Bi2NiTeO8 (Cmmm) by r2SCAN+U (remark: metallic, and in good metals electrons carry most of the heat) => bulk modulus divided by modulus of rigidity 2.51, longitudinal sound velocity vL 5.50 km/s, shear-wave speed cs 2.80 km/s, Debye-averaged speed of sound 3.14 km/s, Debye temperature θD 396 K, amorphous limit of the lattice thermal conductivity 1.1 W m⁻¹ K⁻¹
SrMn2CrF8 (Cmmm) by r2SCAN+U => bulk modulus divided by modulus of rigidity 3.57, longitudinal sound velocity vL 5.17 km/s, shear-wave speed cs 2.34 km/s, Debye-averaged speed of sound 2.63 km/s, Debye temperature θD 320 K, amorphous limit of the lattice thermal conductivity 0.91 W m⁻¹ K⁻¹
Sr3BiMn2Ti2O12 (C2/m) by r2SCAN+U => bulk modulus divided by modulus of rigidity 1.70, longitudinal sound velocity vL 7.24 km/s, shear-wave speed cs 4.16 km/s, Debye-averaged speed of sound 4.62 km/s, Debye temperature θD 606 K, amorphous limit of the lattice thermal conductivity 1.7 W m⁻¹ K⁻¹
CrMnRu2 (Amm2) by DFT-r2SCAN (remark: metallic, and in good metals electrons carry most of the heat) => bulk modulus divided by modulus of rigidity 1.76, longitudinal sound velocity vL 5.76 km/s, shear-wave speed cs 3.27 km/s, Debye-averaged speed of sound 3.64 km/s, Debye temperature θD 457 K, amorphous limit of the lattice thermal conductivity 1.2 W m⁻¹ K⁻¹